First-principles data

1. post-perovskite IrCaO3: hybrid DFT (HSE06) density of states within about 0.4 eV of the Fermi level 0.248 states/eV per atom
2. Ir2Ti (Cmmm): DFT (PBEsol) energy of formation -0.8 eV/atom